DFT results

[DFT-r2SCAN] Mo2NaO8Yb (I-4, No. 82): local magnetic moment on Yb = 0.94 Bohr magnetons
[DFT-r2SCAN] IrO7Sr3Ti (I4mm, No. 107): local magnetic moment on Ir = 0.46 Bohr magnetons
[DFT-r2SCAN] CeTcPH (P4/nmm): local magnetic moment on Ce = 0.83 Bohr magnetons, local magnetic moment on Tc = -0.08 Bohr magnetons
[DFT-r2SCAN] GaMnV6 (Amm2, No. 38): local magnetic moment on Mn = -1.92 Bohr magnetons